Within HSE06 hybrid DFT, FGeO₃PbTl (P6̄m2) (at 5 GPa) is found to have a volume strain εV of -9.154 %.
the tantalum molybdenum nitride TaMoN (P4/nmm) (at 1.5 GPa) was studied in r2SCAN meta-GGA, where its volume strain εV equals -0.470 %.